monoclinic C2H8FN4O4P (Cc), 4.5 GPa
functional: r²SCAN+D3(BJ)
longest distance from H to its first shell of neighbours: 1.029 Å
change in volume: -14.66 %

orthorhombic NaMg2InSe4 (Aem2)
functional: r²SCAN
energy relative to the I-42m order: 20.42 meV/atom

cubic K9NTe3 (Pm-3m)
functional: PET-MAD-S 1.6 (machine-learned potential)
formation energy: -0.8 eV per atom

hexagonal tin(IV) sulfide (P-6m2)
functional: LDA
onset of strong absorption (10 per μm): 2.197 eV
reflectance at 589 nm: 29.55 %
refractive index at 589 nm: 3.331
extinction coefficient at 589 nm: 0.393
refractive index at 193 nm: 1.871
extinction coefficient at 193 nm: 2.737
measured: SnS2 (CdI2 type, P-3m1): refractive index 2.72 (single crystal, at 2100 nm, in the basal plane, 300 K, reflectivity)

rhombohedral SnBr3 (R-3)
functional: PBEsol+D3
theoretical smallest direct gap: 1.954 eV

Sr4Sb2S (I4/mmm)
functional: r²SCAN
transverse speed of sound in a polycrystal: 2.211 km/s
elastic Debye temperature: 219.7 K

tetragonal silicon dioxide (I41/amd)
functional: vdW-DF2
energy relative to the C2/m structure: 5.87 meV/atom

LaCoIn6 (P4/mmm)
functional: HSE06
volume: 24 Å³ per atom